Computed values

W((CH3)3CN)2(N(CH3)2)2 adsorbed on W(110)
functional: detailed balance with unit sticking on r2SCAN+rVV10//rev-vdW-DF2
remark: the same calculation in rev-vdW-DF2 missed its lab check on binding energies
log10 of the desorption rate constant in s⁻¹ (200 °C): -32.0
log10 of the desorption rate constant in s⁻¹ (300 °C): -22.3
log10 of the desorption rate constant in s⁻¹ (400 °C): -15.5

the reaction MoBr4(g) + 4 SiH(CH3)3(g) → Mo(s) + 4 SiBr(CH3)3(g) + 2 H2(g)
functional: r2SCAN+rVV10//rev-vdW-DF2
remark: this method missed its lab check, putting depositions too far uphill
electronic reaction energy: -2.97 eV
reaction free energy with each gas at 1 bar (200 °C): -3.28 eV
reaction free energy with each gas at 1 bar (300 °C): -3.33 eV
reaction free energy with each gas at 1 bar (400 °C): -3.39 eV